First-principles data

## gaseous HfCl2(NMe2)⁻, singlet, anion of: dichloro(dimethylamido)hafnium
ωB97X-D3(BJ) results
zero-point energy: 2.256 eV

## gaseous In(iPr)2⁺, singlet, cation of: diisopropylindium
ωB97X-D3(BJ) results
zero-point energy: 5.097 eV

## gaseous ZnMe(OSiMe3), name: methyl(trimethylsiloxo)zinc
ωB97X-D3(BJ) results
zero-point energy: 4.120 eV

## gaseous SeH(iPr)⁺, doublet, cation of: hydrido(isopropyl)selenium
ωB97X-D3(BJ) results
zero-point energy: 2.772 eV

## gaseous RhH2Cl⁺, doublet, rearranged, cation of: chlorodihydridorhodium
ωB97X-D3(BJ) results
remark: a ground state's spin is unsure
zero-point energy: 0.444 eV

## gaseous CoCl(CO)2⁺, quartet, cation of: dicarbonylchlorocobalt
ωB97X-D3(BJ) results
zero-point energy: 0.439 eV
lowest harmonic wavenumber: 49 cm-1
highest harmonic wavenumber: 2357 cm-1

## gaseous VF3, name: vanadium trifluoride
ωB97X-D3(BJ) results
zero-point energy: 0.161 eV

## gaseous SnH2(NMe2), name: (dimethylamido)dihydridotin
ωB97X-D3(BJ) results
zero-point energy: 2.575 eV

## gaseous Mg(CF3)2⁺, doublet, rearranged, cation of: bis(trifluoromethyl)magnesium
ωB97X-D3(BJ) results
zero-point energy: 0.702 eV

## gaseous Mo(CO)5(PF3)⁺, doublet, cation of: pentacarbonyl(trifluorophosphine)molybdenum
ωB97X-D3(BJ) results
zero-point energy: 1.404 eV

## gaseous Ru(MeCp)H⁻, doublet, anion of: hydrido(methylcyclopentadienyl)ruthenium
ωB97X-D3(BJ) results
remark: a ground state's spin is unsure
zero-point energy: 3.183 eV

## gaseous P(iPr)Cl2⁺, doublet, cation of: dichloro(isopropyl)phosphine
ωB97X-D3(BJ) results
zero-point energy: 2.693 eV

## gaseous SbHMe, name: hydrido(methyl)antimony
ωB97X-D3(BJ) results
zero-point energy: 1.145 eV
lowest harmonic wavenumber: 162 cm-1
highest harmonic wavenumber: 3175 cm-1

## gaseous Sn(iPr), name: isopropyltin
ωB97X-D3(BJ) results
zero-point energy: 2.513 eV

## gaseous GaH(NH2)⁻, singlet, anion of: amidohydridogallium
ωB97X-D3(BJ) results
zero-point energy: 0.780 eV
lowest harmonic wavenumber: 155 cm-1
highest harmonic wavenumber: 3664 cm-1

## gaseous SnO(OH)2, name: dihydroxooxotin
ωB97X-D3(BJ) results
zero-point energy: 0.800 eV
lowest harmonic wavenumber: 156 cm-1
highest harmonic wavenumber: 3879 cm-1

## gaseous Ni(PF3)⁻, doublet, anion of: (trifluorophosphine)nickel
ωB97X-D3(BJ) results
zero-point energy: 0.261 eV
lowest harmonic wavenumber: 158 cm-1
highest harmonic wavenumber: 829 cm-1

## gaseous Se(vinyl)2, name: divinylselenium
ωB97X-D3(BJ) results
zero-point energy: 2.338 eV

## gaseous PdF2⁺, quartet, cation of: palladium difluoride
ωB97X-D3(BJ) results
remark: a ground state's spin is unsure
zero-point energy: 0.104 eV

## gaseous Ga(iPr)2⁻, singlet, anion of: diisopropylgallium
ωB97X-D3(BJ) results
zero-point energy: 4.985 eV

## gaseous SnCl2I, name: dichloroiodotin
ωB97X-D3(BJ) results
zero-point energy: 0.077 eV

## gaseous PCl2(NHtBu)⁺, doublet, cation of: (tert-butylamino)dichlorophosphine
ωB97X-D3(BJ) results
remark: the ion is at best metastable
zero-point energy: 3.911 eV

## gaseous OsH4⁺, doublet, cation of: osmium tetrahydride
ωB97X-D3(BJ) results
zero-point energy: 0.760 eV
lowest harmonic wavenumber: 262 cm-1
highest harmonic wavenumber: 2421 cm-1

## gaseous Ir(Me-amd), name: (N,N'-dimethylacetamidinato)iridium
ωB97X-D3(BJ) results
zero-point energy: 3.592 eV

## gaseous IO2⁺, singlet, cation of: iodine dioxide
ωB97X-D3(BJ) results
zero-point energy: 0.113 eV

## gaseous IrMe(CO)2, name: dicarbonyl(methyl)iridium
ωB97X-D3(BJ) results
zero-point energy: 1.425 eV

## gaseous In(allyl)3⁺, doublet, cation of: tris(allyl)indium
ωB97X-D3(BJ) results
zero-point energy: 5.713 eV

## gaseous BEt, name: ethylboron
ωB97X-D3(BJ) results
zero-point energy: 1.768 eV
lowest harmonic wavenumber: 165 cm-1
highest harmonic wavenumber: 3149 cm-1

## gaseous RhH(OAc)2⁺, doublet, cation of: bis(acetato)hydridorhodium
ωB97X-D3(BJ) results
zero-point energy: 3.050 eV

## gaseous TaCpCl4⁻, doublet, anion of: tetrachloro(cyclopentadienyl)tantalum
ωB97X-D3(BJ) results
zero-point energy: 2.458 eV

## gaseous Ga(MeCp), name: (methylcyclopentadienyl)gallium
ωB97X-D3(BJ) results
zero-point energy: 3.039 eV

## gaseous Sn(SiH3)2, name: bis(silyl)tin
ωB97X-D3(BJ) results
zero-point energy: 1.330 eV